Calculated properties

cubic Mo₂₄GaSi₇ (Im-3, #204)
functional: r2SCAN
formation energy: -0.31 eV per atom

trigonal TlAg₁₇In₉Al₉O₃₆ (P3m1, #156)
functional: r2SCANh
formation energy: -1.62 eV per atom

breyite (CaSiO₃) (P-1, #2)
functional: r2SCAN+rVV10
formation energy: -3.31 eV per atom
measured: formation enthalpy = -1630 kJ/mol (wollastonite, 298 K, derived from reaction equilibria, phase equilibrium experiments)

monoclinic Zn₂WO₄ (C2/c, #15)
functional: r2SCAN+U+rVV10
formation energy: -1.70 eV per atom

cubic W₃Fe₃C (Fd-3m, #227)
functional: revTPSS
formation energy: -0.06 eV per atom

tetragonal Sc₃Si₆N₁₁ (P4bm, #100)
functional: r2SCAN+rVV10
formation energy: -1.47 eV per atom

trigonal Ti₇W₆O₃₀ (P3, #143)
functional: r2SCAN
formation energy: -2.72 eV per atom

monoclinic Li₁₂PtPa₃Se₁₆ (C2, #5)
functional: r2SCAN
formation energy: -1.34 eV per atom

NaNbWO6 (Imma)
functional: HSE06
formation energy: -2.35 eV per atom

YScSe2 (R3m)
functional: r2SCAN+rVV10
formation energy: -1.94 eV per atom

orthorhombic Ca₃PtZn₂ (Pnma, #62)
functional: r2SCAN
formation energy: -0.55 eV per atom

tetragonal RaCu₂BiSb (P4/nmm, #129)
functional: r2SCAN+rVV10
formation energy: -0.43 eV per atom